Calculated properties

Q: What does PBEsol give for the Pd-Au compound PdAu (Fd-3m, no. 227)?
A: The ΔE relative to the R-3m configuration is -1.059 meV/atom.

Q: What does PBEsol give for MgCu7S5Se3 (P3m1, no. 156) ((0001) biaxial strain, ε = +1%)?
A: The DOS near EF (about ±0.4 eV) is 0.750 states/eV per atom, the energy difference ΔE with respect to the unstrained lattice is 0.987 meV/atom and the average in-plane stress (tensile positive) is 0.940 GPa.

Task: estimate the HSE06 result for LaYRu2CSi2 (Cm).
Answer: DOS near EF (about ±0.2 eV) 0.267 states/eV per atom

Task: estimate the EAM (force field) result for the Zr-Au compound ZrAu3 (Pmmn, no. 59) (remark: doubtful: it relaxed to a cell whose proportions differ from the given one's by over 8%).
Answer: bulk modulus K 139 GPa

Task: estimate the PET-OMat-S (machine-learned potential) result for BaSmGe2 (Cmcm).
Answer: bulk modulus K 42 GPa

Q: What does PBEsol give for magnesium tantalum oxide (Mg4Ta2O9) (P3c1, no. 158)?
A: The calculated min. direct gap is 4.291 eV.

Q: What does PBEsol give for BaCaSnO4 (Cmc21)?
A: The formation energy is -2.5 eV atom⁻¹.

Task: estimate the HSE06 result for RbBrCl2 (R-3m, no. 166) ((0001) biaxial strain, ε = +1%).
Answer: electron effective mass 0.96 m_e

Q: What does DD-r2SCANH give for dimorphite (As4S3) ((001) biaxial strain, ε = -0.5%)?
A: The calculated min. direct gap is 3.533 eV.

Task: estimate the r²SCAN result for the Co-Pt-Cu compound Co2Pt2Cu (Imm2, no. 44) (remark: doubtful: it includes the strain energy of another functional's geometry).
Answer: formation energy 0.0 eV atom⁻¹

Task: estimate the PBEsol result for GeHf6C6Sn (R3m, no. 160).
Answer: DOS near EF (about ±0.4 eV) 0.231 states/eV per atom

Q: What does HSE06 give for CdZnGeSe4 (I-4, no. 82) (-4.5% (001) biaxial strain, out-of-plane dimension fixed)?
A: The calculated band-gap energy is 2.0 eV.

Q: What does HSE06 give for potassium copper gold chloride (K2CuAuCl6) (I4/mmm, no. 139)?
A: The cell parameter a is 7.178 angstrom, the length of lattice vector c is 10.70 angstrom, the mass density is 3.322 g/cm3, the average nearest-neighbor distance is 2.530 angstrom, the minimum distance from K to its nearest neighbors is 3.625 angstrom and the maximum distance from K to its first-shell neighbors is 3.694 angstrom.

Task: estimate the r²SCAN result for Y4SiPTe2 (Imma, no. 74).
Answer: mass density 5.186 g/cm3, average nearest-neighbor distance 2.919 angstrom, cell parameter a 8.418 angstrom, unit-cell parameter b 11.97 angstrom, length of lattice vector c 8.511 angstrom and average distance from the Si site to its 6 nearest neighbors 2.854 angstrom

Task: estimate the PBEsol result for Ta4Mo3Ir (Pmmm) (+0.8% biaxial strain in the (001) plane).
Answer: DOS near EF (about ±0.2 eV) 0.561 states/eV per atom, energy difference ΔE with respect to the unstrained lattice 2.478 meV/atom and average in-plane stress (tensile positive) 3.036 GPa

Q: What does r2SCAN+rVV10 give for ordered Ge0.5Si0.5C (R3m, no. 160) (at 4.5 gigapascals)?
A: The calculated band-gap energy is 0.0 eV.

Task: estimate the rVV10 result for scandium tantalum sulfide (ScTaS4) (P2/m, no. 10).
Answer: atomic volume 21 A^3/atom

Q: What does optB88-vdW give for S (I4/mmm, no. 139) (at 2 gigapascals)?
A: The DOS near EF (about ±0.2 eV) is 0.329 states/eV per atom and the Fermi velocity averaged over the Fermi surface is 8.702 10⁵ m/s.

Q: What does PBEsol give for the Ba-Au-Ag compound BaAuAg (C2/m, no. 12) (remark: doubtful)?
A: The mass density is 8.909 g/cm3.

Task: estimate the PET-OMat-S (machine-learned potential) result for yttrium palladium oxide (Y2Pd2O5) (P42/m, no. 84).
Answer: atomic volume 13 A^3/atom

Q: What does PBEsol give for calcium cobalt osmium oxide (Ca2CoOsO6) (I4/m, no. 87)?
A: The formation energy is -1.9 eV atom⁻¹.

Q: What does SOGGA give for the Ti-Pd-Au compound TiPdAu (I4mm, no. 107) (uniaxial strain ∥ [110]: -3%)?
A: The atomic volume is 15 A^3/atom.

Q: What does r²SCAN give for TiNbW2Al12 (Pmmm) (+0.5% uniaxial strain along [100])?
A: The maximum distance from Al to its first-shell neighbors is 2.865 angstrom and the ⟨ε⊥⟩ is -0.144 %.

Q: What does MS0 give for the Pt-In compound Pt2In (P63/mmc, no. 194) ((0001) biaxial strain, ε = +2%)?
A: The atomic volume is 17 A^3/atom.

Task: estimate the r2SCAN-L result for Ca4HgSe5 (R-3m).
Answer: calculated min. direct gap 1.821 eV

Q: What does revPBE0 give for Cs2H2SSe (P-1) (at 1.5 GPa)?
A: The calculated band-gap energy is 4.8 eV.

Q: What does DSH give for RbLiCuAs (P21/m) (+2% biaxial strain in the (001) plane)?
A: The calculated min. direct gap is 2.065 eV.

Q: What does r²SCAN give for the Fe-Sn-Pb compound FeSnPb (Ima2, no. 46) (alternating spin-up and spin-down (100) planes)?
A: The DOS near EF (about ±0.4 eV) is 0.793 states/eV per atom, the maximum local spin moment is 2.688 μB and the energy difference E − E(FM start) is 375.5 meV per Fe atom.

Q: What does r2SCAN+SOC give for Hf2WSi2Ge (Cmmm, no. 65)?
A: The formation energy is -0.2 eV atom⁻¹.

Task: estimate the TM result for BaSrCoVO6 (F-43m, no. 216).
Answer: atomic volume 11 A^3/atom

Task: estimate the HSE06 result for beryllium zinc mercury sulfide (Be2ZnHg5S8) (C2, no. 5).
Answer: average distance from the Hg site to its 4 nearest neighbors 2.557 angstrom

Q: What does PBEsol give for CsCuC2 (P42/mmc)?
A: The Voigt–Reuss–Hill shear modulus is 12.01 GPa, the Young's modulus (Voigt–Reuss–Hill average) is 31.71 GPa, the C11 is 154.4 GPa, the C12 is 3.93 GPa and the C13 is 8.03 GPa.